First-principles data

Compound & Case & Functional & Remark & Result \\
\hline
Si on Ga's site with added H near the interface of Si3N4 on the polar faces of GaN & depth 3.3 Å in the GaN, Ga-polar (0001) face against Si$_3$N$_4$, interface 1 & hybrid DFT (HSE06) & one site in one model & total spin moment in charge state 0 0.00 μ_B \\
N on O's site near the interface of SiO2 on Si(001) & interface 2, depth 1.3 Å into a-SiO$_2$, 2 silicon neighbors & hybrid DFT (HSE06) & one site in one model & total spin moment in charge state -1 0.00 μ_B; shortest bond length of the N atom, to Si, charge state -1 1.622 Å; intrinsic atomic orbital charge, N atom, q = -1 -1.19 e \\